Computed values

Be-doped tetragonal (P42/nmc) HfO2 with Be on 3.12% of cation sites and compensating vacancies on 1.56% of O sites, film constrained in plane to the (111) net of the polar phase, biaxially strained by +2%, own lowest-energy orientation, alloy modeled by one Hf31BeO63 SQS by r²SCAN+rVV10 (remark: the tetragonal cell is distorted, and is tetragonal only on average) -> mean Born effective charge of Be 2.02 e, mean Born effective charge of Hf 5.15 e, mean Born effective charge of O -2.57 e
Be-doped tetragonal (P42/nmc) Hf0.5Zr0.5O2 with Be on 3.12% of cation sites and compensating vacancies on 1.56% of O sites, film constrained in plane to the (111) net of the polar phase, biaxially strained by +2%, own lowest-energy orientation, alloy modeled by one Zr16Hf15BeO63 SQS by r²SCAN+rVV10 (remark: the tetragonal cell is distorted, and is tetragonal only on average) -> mean Born effective charge of Be 2.01 e, mean Born effective charge of Hf 5.19 e, mean Born effective charge of Zr 5.29 e, mean Born effective charge of O -2.61 e